{"compound": "Sc2ZnSnN4", "space_group": "Pm, #6", "system": "neutral Sn antisite on the Sc site (site 2 of 2), 32-atom cell, from the pure elements", "method": "r2SCAN+D3(BJ)", "remark": "doubtful: it includes the strain energy of another functional's geometry", "ΔEf [eV]": 4.71}
{"compound": "Pt4SSe5Te2", "space_group": "P3m1, #156", "system": "I atom occupying a Te lattice site (site 1 of 2), 1 in 6", "method": "r2SCAN+rVV10", "substitution energy E_sub [eV]": 0.55}
{"compound": "FeNi2S4", "space_group": "I4_1/amd, #141", "system": "neutral S vacancy, 28-atom cell", "method": "HSE06", "remark": "doubtful", "net μ_spin per cell [μ_B]": 6, "highest spin magnetic moment among all atomic sites [μ_B]": 3.527}
{"compound": "BaLa2S4", "space_group": "I-42d, #122", "system": "Rb atom occupying a Ba lattice site, 1 in 4", "method": "WC", "remark": "doubtful", "net μ_spin per cell [μ_B]": 0.385, "highest spin magnetic moment among all atomic sites [μ_B]": 0.036}
{"compound": "thortveitite (scandium disilicate)", "space_group": "C2/m, #12", "system": "Fe atom occupying a Sc lattice site, 1 in 8", "method": "HSE06", "lattice parameter a [Å]": 6.470, "lattice parameter b [Å]": 8.472, "unit-cell parameter c [Å]": 4.684, "mean dopant–neighbour distance over the 6 closest atoms [Å]": 2.051, "relative change in volume per atom [%]": -0.964}
{"compound": "CaCo2Sn2", "space_group": "I4/mmm, #139", "system": "(101) face, 7.8 Å film", "method": "PBEsol", "work function Φ [eV]": 4.01}
{"compound": "La3Rh9B2Sb", "space_group": "P-3m1, #164", "system": "Cl atom occupying a B lattice site, 1 in 4", "method": "r2SCAN", "average DOS within approximately ±0.4 eV of the Fermi level [states/eV per atom]": 0.583}
{"compound": "Mn3Co5", "space_group": "Pmm2, #25", "method": "MEAM (force field)", "bulk modulus B [GPa]": 175}
{"compound": "B2 IrAl", "system": "Sn atom occupying an Ir lattice site, 1 in 16", "method": "r2SCAN", "substitution energy E_sub [eV]": 4.96}
{"compound": "PbSn5Te6", "space_group": "C2/m, #12", "system": "(010) face, 20.1 Å film", "method": "HSE06", "E_vac − E_CBM [eV]": 4.23}
{"compound": "Ti2Rh", "space_group": "I4/mmm, #139", "system": "vanadium atom occupying a Ti lattice site, 1 in 18", "method": "HSE06", "average DOS within approximately ±0.4 eV of the Fermi level [states/eV per atom]": 0.341}
{"compound": "Ru2Co3", "system": "(100) slab, about 11 Å thick ({211} on the underlying cubic axes)", "method": "HISS", "average DOS within approximately ±0.2 eV of the Fermi level [states/eV per atom]": 0.306, "spin polarisation near the Fermi level [%]": -9.66, "highest spin magnetic moment among all atomic sites [μ_B]": 2.137}